Fr2BaPbF6 in R3 | rev-vdW-DF2 (remark: doubtful: it includes the strain energy of another functional's geometry) | mixing enthalpy with respect to R3c FrPbF₃ and R3c FrBaF₃: -0.165 meV/atom